Simulation summary

ωB97X-D3(BJ) gives the TS of the ligand exchange Pt(CH3)F5(g) + Al(CH3)3(g) → Pt(CH3)2F4(g) + Al(CH3)2F(g) (triplet channel) a Pt-F distance (breaking bond) of 3.99 Å, a Pt-F Mayer bond order (breaking bond) of 0.00, a Al-C distance (breaking bond) of 2.55 Å, a Al-C Mayer bond order (breaking bond) of 0.30, a Pt-C distance (forming bond) of 3.14 Å and a Pt-C Mayer bond order (forming bond) of 0.10.